[r2SCAN] LaSi10 [P63/mmc], (0001) surface, ending in LaSi10 over LaSi10: displacement of surface lanthanum atoms away from the middle of the slab = -0.25 Å
[r2SCAN+rVV10] BiCs3O3(100) surface [P213], terminated by O over Cs, BiO and Cs2O: displacement of surface oxygen atoms away from the middle of the slab = -0.33 Å
[r2SCAN] Mg3Ba2Si4(20-1) surface [C2/m], terminated by Mg over Mg and Si: displacement of surface magnesium atoms away from the middle of the slab = -0.17 Å
[r2SCAN+rVV10] La3Se4(110) surface [I-43d], terminated by half a layer of Se over La: displacement of surface selenium atoms away from the middle of the slab = -0.04 Å
[r2SCAN] Pb2NbO8Se2Cl(10-2) surface [P21], terminated by O (out of OSe) over Se (out of OSe) and O: displacement of surface oxygen atoms away from the middle of the slab = 0.12 Å
[r2SCAN] Sc2Ge3(011) surface [Immm], terminated by half a layer of Ge over Sc: displacement of surface germanium atoms away from the middle of the slab = -0.61 Å
[r2SCAN] Ba3Ge5(110) surface [Cmcm], terminated by Ge over Ba: displacement of surface germanium atoms away from the middle of the slab = -0.12 Å
[r2SCAN] PuPt [Cmcm], (110) surface, ending in Pt over Pu: displacement of surface platinum atoms away from the middle of the slab = -0.31 Å
[r2SCAN] GdSr2O4(101) surface [Pbam], terminated by O over O: displacement of surface oxygen atoms away from the middle of the slab = -0.44 Å
[r2SCAN] Sr2BiGaO6 [I4/m], (110) surface, ending in half a plane of Sr2O2 over O: displacement of surface strontium atoms away from the middle of the slab = -0.28 Å, displacement of surface oxygen atoms away from the middle of the slab = 0.07 Å
[r2SCAN] Cr5ZrP3(10-1) surface [P21/m], terminated by Zr over 2 Cr: displacement of surface zirconium atoms away from the middle of the slab = -0.40 Å
[r2SCAN] Er2SrS4(100) surface [Pnma], terminated by Sr over S: displacement of surface strontium atoms away from the middle of the slab = -0.45 Å
[r2SCAN] ScTiSbO6 [P-31c], (0001) surface, ending in half a plane of Sc over 3 O: displacement of surface scandium atoms away from the middle of the slab = -1.54 Å
[r2SCAN] Sc5As4Te(011) surface [Immm], terminated by half a layer of Te over Sc: displacement of surface tellurium atoms away from the middle of the slab = 0.36 Å
[r2SCAN] V6Cu2O15(2-10) surface [P-1], terminated by Cu over V6O15: displacement of surface copper atoms away from the middle of the slab = -0.07 Å
[r2SCAN+rVV10] chalcopyrite ZnGeSb2 [I-42d], (110) surface, ending in ZnGeSb2 over ZnGeSb2: displacement of surface zinc atoms away from the middle of the slab = -0.49 Å, displacement of surface germanium atoms away from the middle of the slab = -0.51 Å
[r2SCAN+U] bonaccordite (Ni2FeO5B), (001) face, terminated by half a layer of Ni3O4 over NiFe2O6B2: displacement of surface nickel atoms away from the middle of the slab = -0.19 Å
[r2SCAN+rVV10] SnGe3Te4 [R3m], (11-20) surface, ending in half a plane of Ge2Te2 over SnGeTe2: displacement of surface tellurium atoms away from the middle of the slab = 0.01 Å, displacement of surface germanium atoms away from the middle of the slab = -0.40 Å
[r2SCAN] MnRuAs [P-62m], (10-10) surface, ending in Mn over As: displacement of surface manganese atoms away from the middle of the slab = -0.17 Å
[r2SCAN+U] perovskite VScO3(001) surface, terminated by 2 O over O: displacement of surface oxygen atoms away from the middle of the slab = -0.18 Å
[r2SCAN] Sc2CoIn [P4/mmm], (100) surface, ending in half a plane of Sc over CoIn: displacement of surface scandium atoms away from the middle of the slab = -0.31 Å
[r2SCAN+rVV10] HfTe4(100) surface [P4/mcc], terminated by Te over Te and Hf: displacement of surface tellurium atoms away from the middle of the slab = -0.20 Å
[r2SCAN] Ga7Pd3(110) surface [Im-3m], terminated by half a layer of Ga over Pd: displacement of surface gallium atoms away from the middle of the slab = -0.35 Å
[r2SCAN+U] MnBaRbO4(001) surface [Pnma], terminated by Ba over 2 O: displacement of surface barium atoms away from the middle of the slab = -0.25 Å
[r2SCAN+rVV10] β-V2O5(10-2) surface, terminated by half a layer of O over O (out of VO), O, V, V (out of VO), half a layer of O and O: displacement of surface oxygen atoms away from the middle of the slab = 0.08 Å
[r2SCAN+U] La2TiVO6 [P21/c], (10-1) surface, ending in O over O and O: displacement of surface oxygen atoms away from the middle of the slab = -0.27 Å
[r2SCAN+rVV10] YbPo(111) surface [Fm-3m], terminated by half a layer of Yb over Po: displacement of surface ytterbium atoms away from the middle of the slab = -0.47 Å
[r2SCAN] Zr2BiO2(103) surface [I4/mmm], terminated by O over Zr: displacement of surface oxygen atoms away from the middle of the slab = -0.13 Å
[r2SCAN] B6As(10-11) surface [R-3m], terminated by As over B: displacement of surface arsenic atoms away from the middle of the slab = 0.18 Å
[r2SCAN] Ir2Si(101) surface [Pnma], terminated by Si over Ir: displacement of surface silicon atoms away from the middle of the slab = -0.20 Å
[r2SCAN] In9Ni4Pr11(100) surface [Cmmm], terminated by 2 In (out of Ni2In2) over 2 Pr, Pr, 2 Ni (out of Ni2In2) and 2 In: displacement of surface indium atoms away from the middle of the slab = -0.23 Å
[r2SCAN] MnP-type FeP [Pnma], (101) surface, ending in P over P and 2 Fe: displacement of surface phosphorus atoms away from the middle of the slab = 0.00 Å